Computed values

crystal	case	functional	remark	switching barrier (from the polar form) [meV per 5-atom cell]
an α-In2Se3-type monolayer of Ga2Se2Te (Se-Ga-Se-Ga-Te from the bottom)	the polar form is the one with its fourfold metal below, uniform polarization reversal at fixed lattice	HSE06 on r²SCAN+rVV10 geometries	not checked against measurements; not at this method's own saddle	34.12